Formula, Space group, System, Theory, Remark, Smallest-magnitude principal value of the ²⁹Si hyperfine tensor [MHz], Median-magnitude eigenvalue of A(²⁹Si) [MHz], ²⁹Si principal hyperfine coupling constant of largest magnitude [MHz]
4H-SiC, P63mc, "Mg on Si's site next to P on C's site, 4H polytype, charge 0, spin 1/2, on the quasi-cubic site of C and the quasi-cubic site of Si, about Cs symmetry, nucleus: Si with 3 C at 1.86 to 1.88 Å and 1 P at 2.15 Å, 5.21 Å from the atom with the most spin", HSE, the isotropic part lacks core polarization, -1.62, -1.77, -8.22